According to r2SCAN+rVV10, magnesium- and titanium-codoped wurtzite AlN, with 4.17% and 4.17% of cation sites occupied, respectively (fully relaxed, one Al44Mg2Ti2N48 SQS, uniform switching through the layered hexagonal (P6_3/mmc) structure) has a volume per cation at the transition state of 19.91 Å3, an axial ratio c/a of the saddle-point configuration of 1.309 and a calculated electronic band gap (at the transition state) of 2.09 eV.